First-principles data

Task: estimate the r²SCAN result for orthorhombic intermetallic SrAuGa [Imm2].
Answer: density 8.23 g/cm³, energy above competing phases -19 meV/atom, cohesive energy 3.40 eV/atom and states at Fermi level 0.50 per eV per atom

Q: What does r2SCAN+rVV10 give for Y4Te2SeS4 [C2/m]?
A: The energy of formation is -2.06 eV per atom.

Q: What does r2SCAN with independent particles and HSE06's gap, where absorption reaches 1 per μm give for monoclinic Ti9SnO20 (titanium tin oxide) [C2/m] (remark: by direct transitions alone, 0.55 eV above the indirect gap)?
A: The photon energy at which absorption reaches 1 per μm is 4.07 eV.

Q: What does r²SCAN give for PrGaO3 [Pnma]?
A: The lattice thermal conductivity in its best direction at 300 K by the Boltzmann equation in r2SCAN is 6.56 W/(m K) and the rise in the lattice thermal conductivity in r2SCAN at 300 K with one isotope of each element is 0.41 %.

Q: What does r²SCAN give for tetragonal intermetallic Ti3NbIr2 [P4mm]?
A: The energy of formation is -0.68 eV per atom.

Task: estimate the r2SCAN+rVV10 result for BaMgTe2 [Pnma].
Answer: density 4.98 g/cm³, energy above competing phases 37 meV/atom and cohesive energy 3.80 eV/atom

Task: estimate the r²SCAN result for orthorhombic indium oxyhydroxide (InO(OH)) [Pmn2_1].
Answer: net moment 0.00 μB per atom

Task: estimate the r2SCAN+rVV10 result for Ba4In2O6(O2) [P4/mmm].
Answer: net moment 0.00 μB per atom